Relaxed structures from a DFT study of the Al vacancy at the Al core of the 90° Shockley partial in AlAs (F-43m)

They can include metastable forms and reference structures, such as a clean host or a free molecule. Learned potentials proposed many of the starting structures, and made any amorphous part.

The defect in the dipole's cell (Al287As288, charge -3), relaxed in r2SCAN:
575
Lattice="19.6482 -19.728 0.0167 22.0094 19.728 -0.0284 0 0 16.0645" pbc="T T T"
As 20.48 -16.852 0.045
Al 22.781 -16.025 0.044
As 15.694 -13.564 0.031
As 22.657 -13.56 0.025
Al 18.02 -12.739 0.029
Al 24.946 -12.696 0.014
As 10.994 -10.274 0.036
As 17.986 -10.273 0.019
Al 20.309 -9.451 0.012
Al 13.331 -9.438 0.015
As 20.342 -6.987 0.004
Al 29.551 -6.206 0.006
Al 8.675 -6.06 0.035
Al 15.713 -6.147 0.004
As 36.297 -3.785 0
As 15.826 -3.689 0
As 8.645 -3.578 0.042
Al 3.872 -2.857 0.045
As 18.49 -0.425 -0.005
As 38.309 -0.431 -0.002
Al 13.548 0.513 0.009
As 35.498 2.827 0.032
As 7.696 2.922 0.014
Al 37.822 3.699 0.017
Al 9.96 3.797 0.046
As 16.687 6.137 -0.008
As 30.653 6.112 0.026
As 23.625 6.178 -0.003
Al 18.994 6.97 -0.006
Al 25.963 6.996 0.004
Al 32.996 6.962 0.012
As 19.048 9.435 0.002
As 26.014 9.467 0.007
Al 14.466 10.229 0.013
Al 21.356 10.272 0.001
Al 28.348 10.305 0.016
As 14.443 12.672 0.045
As 21.336 12.735 0.006
As 28.352 12.784 0.009
Al 16.732 13.498 -0.003
Al 23.65 13.568 0.007
As 23.561 16.028 0.009
Al 18.909 16.832 0.002
As 3.543 -0.408 0.123
Al 1.2 0.423 0.071
Al 30.648 3.625 0.058
Al 31.943 -3.018 0.171
Al 8.391 0.529 0.158
As 32.508 -0.612 0.662
As 34.773 -0.608 1.801
As 12.245 -3.61 1.925
As 28.817 -0.467 1.882
As 14.915 -0.367 1.928
Al 24.345 0.427 1.927
As 17.007 -16.848 2.046
Al 19.32 -16.021 2.047
As 19.191 -13.561 2.034
As 26.087 -13.516 2.005
Al 14.486 -12.774 2.038
Al 21.503 -12.74 2.029
As 14.482 -10.29 2.029
As 21.461 -10.278 2.018
As 28.342 -10.259 1.998
Al 16.816 -9.452 2.027
Al 30.659 -9.514 2.002
Al 9.832 -9.402 2.045
Al 23.768 -9.445 2.014
As 30.648 -7.083 2.002
As 16.855 -6.981 2.022
As 23.792 -6.987 2.003
As 9.849 -6.912 2.044
Al 19.191 -6.16 2.011
Al 26.103 -6.173 1.997
Al 12.198 -6.073 1.98
As 19.316 -3.697 2.008
As 26.195 -3.713 1.982
Al 35.162 -3.039 2.024
Al 21.655 -2.861 1.991
Al 28.51 -2.927 1.991
Al 14.627 -2.814 1.98
As 21.979 -0.407 1.972
Al 17.289 0.413 1.954
Al 39.362 0.426 2.021
As 10.9 2.742 1.986
As 4.275 2.87 2.029
As 17.678 2.859 1.985
As 24.674 2.878 1.979
Al 34.207 3.572 2.029
Al 13.064 3.734 2.015
Al 19.999 3.696 1.989
Al 27.056 3.668 1.991
Al 6.538 3.76 2.004
As 27.136 6.144 2.003
As 34.155 6.074 2.015
As 13.275 6.188 2.001
As 20.145 6.159 2.002
Al 8.735 7.028 1.971
Al 15.569 6.969 2.007
Al 22.464 6.995 2.005
Al 29.486 6.958 2.039
As 15.608 9.42 2.018
As 29.517 9.447 2.023
As 22.52 9.461 2.012
Al 17.899 10.254 2.013
Al 24.844 10.293 2.015
As 17.871 12.711 2.022
As 24.837 12.762 2.017
Al 20.164 13.549 2.014
Al 27.166 13.611 2.022
As 20.06 16.008 2.015
Al 22.353 16.848 2.011
As 22.043 19.305 2.02
Al 32.945 -6.31 2.095
As 5.103 -3.648 2.055
Al 7.448 -2.757 2.091
Al 4.793 0.437 2.076
As 31.764 2.785 2.109
As 32.906 -3.883 2.205
As 7.221 -0.297 2.187
Al 31.072 0.402 2.346
As 11.615 -0.364 3.605
Al 27.72 0.387 3.888
Al 9.905 3.807 3.906
As 15.688 -13.578 4.041
As 22.646 -13.572 4.037
Al 18.014 -12.75 4.039
Al 24.944 -12.741 4.027
As 10.996 -10.284 4.045
As 17.986 -10.284 4.028
As 24.891 -10.287 4.021
Al 20.307 -9.458 4.024
Al 27.193 -9.482 4.01
Al 13.324 -9.415 4.032
As 20.343 -6.996 4.013
As 27.185 -7.042 4.008
As 13.344 -6.931 4.014
Al 29.504 -6.325 4.009
Al 22.658 -6.159 4.008
Al 15.691 -6.114 4.022
As 29.498 -3.909 3.984
As 22.778 -3.7 3.995
As 15.778 -3.642 4.017
Al 3.833 -2.867 4.045
Al 18.151 -2.852 4.005
Al 25.099 -2.872 3.988
Al 11.223 -2.693 4.003
As 3.52 -0.41 4.023
As 18.432 -0.398 3.99
As 25.391 -0.418 3.962
As 38.146 -0.423 3.965
Al 1.177 0.416 4.033
Al 13.861 0.372 4.029
Al 20.814 0.42 3.98
Al 35.753 0.401 3.974
As 14.272 2.846 3.967
As 28.211 2.827 4.014
As 21.162 2.871 3.987
As 35.464 2.851 4.024
As 7.591 3.032 4.042
Al 16.556 3.678 4.002
Al 23.508 3.698 3.991
Al 37.807 3.684 4.014
As 16.702 6.143 4.013
As 23.633 6.166 4.004
As 9.85 6.256 3.986
Al 12.149 7.017 3.997
Al 19.001 6.976 4.013
Al 25.972 6.984 4.013
Al 32.996 6.951 4.03
As 19.047 9.439 4.022
As 12.155 9.455 4.007
As 26.023 9.461 4.017
Al 14.465 10.215 4.034
Al 21.352 10.274 4.02
Al 28.357 10.309 4.029
As 21.324 12.736 4.024
As 28.372 12.795 4.025
Al 16.719 13.519 4.037
Al 23.636 13.564 4.021
As 23.53 16.023 4.021
Al 18.885 16.85 4.014
As 20.472 -16.858 4.054
Al 22.775 -16.033 4.052
Al 8.695 -6.011 4.059
As 36.277 -3.754 4.073
As 8.742 -3.51 4.081
Al 30.63 3.624 4.117
As 30.646 6.109 4.066
As 14.449 12.648 4.073
Al 31.723 -3.026 4.191
Al 8.11 0.64 4.35
As 31.222 -0.612 4.586
Al 10.42 0.575 5.448
As 28.902 -0.622 5.767
As 10.965 2.949 5.945
As 19.176 -13.575 6.05
Al 21.489 -12.753 6.044
As 14.501 -10.268 6.034
As 21.447 -10.289 6.035
As 28.334 -10.263 6.023
Al 23.752 -9.457 6.025
Al 30.649 -9.499 6.031
Al 16.83 -9.443 6.033
As 30.634 -7.067 6.039
As 16.868 -6.979 6.014
As 23.769 -7.001 6.019
Al 19.2 -6.157 6.017
Al 26.079 -6.2 6.015
Al 12.197 -6.085 6.047
As 19.325 -3.696 5.999
As 26.149 -3.749 6.003
Al 28.472 -3.038 5.993
Al 21.662 -2.861 6.003
As 34.833 -0.454 6.031
As 21.978 -0.409 5.978
Al 17.315 0.415 6.039
Al 24.322 0.427 5.99
Al 39.296 0.408 6.011
As 17.718 2.863 6
As 24.661 2.878 6.003
Al 13.242 3.734 5.98
Al 20.032 3.692 6.002
Al 27.036 3.672 6.014
As 27.13 6.145 6.025
As 13.285 6.191 5.997
As 20.16 6.157 6.014
As 34.206 6.154 6.038
Al 8.714 7.022 5.993
Al 15.583 6.984 6.022
Al 22.475 6.985 6.015
As 15.608 9.434 6.045
As 22.517 9.448 6.023
As 29.513 9.445 6.042
Al 17.901 10.268 6.031
Al 24.838 10.269 6.025
As 17.868 12.723 6.047
As 24.809 12.731 6.026
Al 20.158 13.568 6.03
Al 27.131 13.563 6.025
As 20.046 16.029 6.03
Al 22.341 16.86 6.026
As 22.029 19.319 6.011
As 16.972 -16.86 6.057
Al 19.292 -16.039 6.057
As 26.065 -13.521 6.058
Al 14.523 -12.739 6.053
Al 9.834 -9.421 6.057
As 9.848 -6.933 6.058
Al 32.932 -6.273 6.085
As 32.881 -3.845 6.15
As 5.024 -3.711 6.05
As 12.254 -3.614 6.058
Al 35.1 -2.914 6.07
Al 7.339 -2.821 6.05
Al 14.64 -2.793 6.058
As 6.769 -0.425 6.14
As 14.941 -0.345 6.127
Al 4.509 0.404 6.099
As 31.953 2.842 6.108
As 4.231 2.867 6.058
Al 34.284 3.684 6.067
Al 6.502 3.755 6.055
Al 29.48 6.961 6.065
Al 32.553 0.433 6.324
As 10.218 -0.428 7.729
As 25.533 -0.41 7.946
Al 27.993 0.358 7.908
Al 24.921 -12.71 8.048
As 17.984 -10.279 8.046
As 24.883 -10.263 8.039
Al 13.333 -9.452 8.049
Al 20.305 -9.453 8.043
Al 27.189 -9.466 8.027
As 13.379 -6.984 8.024
As 20.338 -6.988 8.031
As 27.185 -7.027 8.028
Al 29.493 -6.267 8.045
Al 15.72 -6.155 8.03
Al 22.656 -6.154 8.028
As 29.521 -3.846 8.035
As 15.851 -3.699 8.011
As 22.781 -3.69 8.015
Al 18.202 -2.869 8.018
Al 10.853 -2.801 7.96
Al 25.105 -2.849 8.01
As 18.558 -0.425 7.984
Al 20.875 0.421 7.99
As 28.25 2.823 7.996
As 7.637 2.872 8.036
As 21.18 2.875 8.012
As 14.4 3.026 8.007
Al 23.516 3.705 8.015
Al 9.89 3.773 7.954
Al 16.677 3.765 8.016
As 9.852 6.221 7.992
As 16.75 6.209 8.029
As 23.631 6.167 8.026
Al 12.158 6.995 8.004
Al 19.043 7.013 8.025
Al 25.967 6.974 8.034
As 12.156 9.435 8.014
As 26.003 9.441 8.037
As 19.066 9.466 8.035
Al 14.454 10.248 8.049
Al 21.368 10.289 8.031
As 21.331 12.747 8.034
As 28.309 12.732 8.041
Al 16.703 13.553 8.049
Al 23.64 13.568 8.034
As 23.532 16.025 8.032
Al 18.871 16.856 8.042
As 20.445 -16.863 8.072
Al 22.742 -16.034 8.071
As 15.692 -13.576 8.064
As 22.634 -13.571 8.058
Al 18.015 -12.747 8.061
As 10.995 -10.288 8.069
Al 8.621 -6.137 8.066
As 8.532 -3.683 8.073
As 36.247 -3.724 8.083
Al 31.778 -2.957 8.148
Al 3.835 -2.867 8.066
As 31.476 -0.59 8.147
As 3.471 -0.421 8.145
As 38.23 -0.416 8.052
Al 35.843 0.347 8.147
Al 1.137 0.409 8.083
Al 7.944 0.393 8.108
As 35.479 2.825 8.066
Al 30.658 3.581 8.101
Al 37.799 3.683 8.052
As 30.659 6.083 8.065
Al 32.996 6.947 8.055
Al 28.333 10.266 8.052
As 14.424 12.694 8.086
Al 13.962 0.624 8.231
Al 11.657 0.622 9.371
As 12.273 -3.604 9.904
As 26.073 -13.53 10.038
As 28.339 -10.262 10.027
Al 30.659 -9.506 10.036
Al 23.757 -9.447 10.05
As 30.651 -7.078 10.035
As 16.863 -6.99 10.049
As 23.776 -6.99 10.04
Al 19.196 -6.161 10.043
Al 26.085 -6.177 10.034
Al 12.205 -6.083 9.995
As 19.328 -3.697 10.036
As 26.168 -3.721 10.026
Al 21.664 -2.856 10.024
Al 28.478 -2.925 10.026
Al 14.705 -2.827 10.002
As 28.792 -0.477 10.034
As 15.268 -0.429 10.033
As 21.987 -0.404 10.009
Al 17.532 0.408 10.028
Al 24.35 0.42 9.956
As 10.967 2.942 9.96
As 17.755 2.871 10.026
As 24.68 2.873 10.019
Al 6.504 3.745 10.016
Al 20.055 3.707 10.028
Al 27.066 3.654 10.02
Al 13.23 3.8 9.992
As 27.141 6.133 10.037
As 13.294 6.239 10.029
As 20.172 6.169 10.033
Al 8.716 7.026 9.993
Al 15.598 7.003 10.035
Al 22.483 7 10.035
As 15.612 9.449 10.05
As 22.524 9.463 10.04
Al 17.906 10.276 10.042
Al 24.844 10.288 10.044
As 17.871 12.729 10.046
As 24.823 12.753 10.045
Al 20.164 13.563 10.044
As 20.058 16.017 10.039
Al 22.35 16.852 10.043
As 16.998 -16.856 10.082
Al 19.307 -16.029 10.085
As 19.187 -13.566 10.07
Al 14.487 -12.784 10.074
Al 21.496 -12.745 10.067
As 14.487 -10.302 10.061
As 21.452 -10.282 10.053
Al 16.82 -9.46 10.057
Al 9.835 -9.416 10.079
As 9.852 -6.924 10.07
Al 32.922 -6.205 10.11
As 5.055 -3.674 10.082
Al 7.383 -2.797 10.113
Al 35.126 -2.808 10.094
As 34.615 -0.434 10.09
Al 4.686 0.417 10.131
Al 39.374 0.414 10.053
As 4.24 2.862 10.057
Al 34.223 3.55 10.084
As 34.16 6.062 10.057
Al 29.495 6.936 10.075
As 29.52 9.429 10.059
Al 27.146 13.591 10.051
As 22.062 19.309 10.073
As 32.881 -3.762 10.177
As 31.797 2.737 10.15
As 7.059 -0.349 10.263
Al 31.191 0.314 10.323
As 11.82 -0.409 11.637
Al 35.933 0.376 11.923
Al 27.194 -9.481 12.039
As 27.186 -7.043 12.038
As 13.352 -6.94 12.03
Al 29.505 -6.324 12.039
Al 22.654 -6.156 12.047
As 29.498 -3.912 12.014
As 15.814 -3.673 12.045
As 22.77 -3.697 12.04
Al 18.183 -2.858 12.04
Al 25.089 -2.874 12.032
Al 11.228 -2.772 11.967
As 25.345 -0.417 12.023
Al 14.092 0.382 11.997
Al 20.876 0.423 12.049
Al 27.656 0.403 11.954
As 14.305 2.863 11.988
As 21.177 2.878 12.044
As 7.575 2.994 12.047
Al 16.596 3.689 12.02
Al 23.517 3.707 12.029
Al 9.858 3.804 11.982
As 9.857 6.249 11.991
As 16.715 6.152 12.038
As 23.639 6.175 12.041
Al 12.156 7.028 12.031
Al 19.015 6.981 12.038
Al 25.976 6.994 12.04
As 19.055 9.441 12.044
As 12.155 9.465 12.04
As 26.026 9.471 12.048
Al 21.359 10.278 12.048
As 20.477 -16.857 12.094
Al 22.781 -16.035 12.096
As 15.701 -13.569 12.078
As 22.648 -13.574 12.074
Al 18.021 -12.743 12.075
Al 24.944 -12.742 12.062
As 10.996 -10.289 12.083
As 17.989 -10.28 12.065
As 24.892 -10.287 12.052
Al 20.308 -9.455 12.06
Al 13.325 -9.425 12.057
As 20.341 -6.993 12.051
Al 15.705 -6.138 12.053
Al 8.704 -6.011 12.08
As 36.292 -3.738 12.061
As 8.744 -3.498 12.088
Al 3.843 -2.863 12.091
As 3.562 -0.404 12.146
As 18.533 -0.41 12.096
As 38.288 -0.418 12.067
Al 1.212 0.419 12.097
As 28.204 2.829 12.061
As 35.504 2.838 12.076
Al 30.642 3.576 12.141
Al 37.817 3.695 12.057
As 30.653 6.078 12.106
Al 32.997 6.943 12.061
Al 14.462 10.247 12.056
Al 28.362 10.315 12.057
As 14.443 12.688 12.075
As 21.332 12.739 12.05
As 28.377 12.805 12.053
Al 16.723 13.542 12.056
Al 23.642 13.568 12.054
As 23.54 16.027 12.053
Al 18.908 16.854 12.052
Al 31.722 -3.029 12.219
Al 8.136 0.606 12.338
As 31.24 -0.617 12.739
Al 10.489 0.602 13.391
As 28.918 -0.608 13.788
As 28.346 -10.259 14.047
Al 26.092 -6.197 14.048
As 19.323 -3.702 14.049
As 26.169 -3.746 14.041
As 12.281 -3.614 14.046
Al 28.489 -3.022 14.011
Al 21.657 -2.863 14.049
As 34.915 -0.456 13.977
Al 24.294 0.444 14.038
As 24.656 2.892 14.047
As 10.93 2.982 13.98
Al 13.208 3.741 13.986
Al 20.01 3.693 14.047
Al 27.024 3.705 14.036
As 13.283 6.193 14.024
Al 8.733 7.022 14.022
Al 15.579 6.982 14.044
Al 22.47 6.991 14.049
As 16.999 -16.85 14.099
Al 19.314 -16.027 14.1
As 19.189 -13.564 14.086
As 26.085 -13.518 14.083
Al 14.523 -12.736 14.081
Al 21.501 -12.744 14.082
As 14.499 -10.264 14.068
As 21.455 -10.282 14.069
Al 23.761 -9.451 14.058
Al 30.658 -9.488 14.069
Al 9.836 -9.407 14.088
Al 16.83 -9.445 14.07
As 30.654 -7.052 14.068
As 16.867 -6.982 14.059
As 23.78 -6.995 14.053
As 9.857 -6.912 14.085
Al 32.957 -6.274 14.112
Al 19.199 -6.161 14.058
Al 12.211 -6.087 14.057
As 5.078 -3.671 14.086
Al 35.159 -2.92 14.065
Al 7.406 -2.776 14.104
Al 14.666 -2.83 14.064
As 21.972 -0.411 14.063
Al 17.317 0.414 14.088
Al 39.412 0.427 14.057
As 4.274 2.872 14.095
As 17.681 2.861 14.052
Al 34.31 3.679 14.085
Al 6.544 3.759 14.092
As 20.15 6.157 14.05
As 27.126 6.171 14.058
As 34.206 6.15 14.073
Al 29.48 6.973 14.084
As 15.608 9.434 14.061
As 22.521 9.456 14.056
As 29.516 9.459 14.071
Al 17.906 10.253 14.054
Al 24.844 10.285 14.057
As 17.883 12.705 14.053
As 24.831 12.752 14.06
Al 20.172 13.556 14.061
Al 27.158 13.595 14.06
As 20.076 16.014 14.059
Al 22.368 16.855 14.068
As 22.106 19.317 14.081
As 32.931 -3.838 14.165
As 14.924 -0.376 14.156
Al 4.668 0.422 14.191
As 31.968 2.816 14.175
As 7.007 -0.357 14.315
Al 32.663 0.429 14.434
As 10.937 -0.237 15.721
Al 27.919 0.417 15.896
Al 25.112 -2.857 16.039
Al 11.005 -2.699 15.994
As 25.522 -0.408 15.968
Al 35.99 0.385 15.977
As 28.237 2.86 16.017
As 9.868 6.242 16.022
Al 12.168 6.996 16.049
As 12.166 9.436 16.047
As 24.909 -10.244 16.067
Al 27.219 -9.442 16.056
As 13.37 -6.968 16.059
As 27.236 -6.988 16.057
Al 22.662 -6.156 16.062
As 22.786 -3.692 16.054
As 29.617 -3.744 16.058
Al 18.179 -2.875 16.058
Al 20.823 0.424 16.05
As 14.191 2.91 16.053
As 21.155 2.877 16.053
Al 16.526 3.671 16.053
Al 23.497 3.715 16.051
